Computed values

Q: What does DFT (r2SCAN) give for an O atom (bonded to 1 In and 3 Zn; 3.24 Å from the defect) at an O vacancy (charge +2; the missing O was bonded to 1 In, 1 Ga and 1 Zn; nearest metals Zn at 2.3 Å, Zn at 2.8 Å, Ga at 3.0 Å, Ga at 3.0 Å and In at 3.2 Å) in a-InGaZnO₄ cooled at a rate of 3 × 10¹² K/s (remark: such values missed their lab check; a learned potential made the glass)?
A: The ¹⁷O quadrupole coupling C_Q (eQV_zz/h) is -2.21 MHz and the asymmetry parameter of the nuclear quadrupole interaction is 0.85.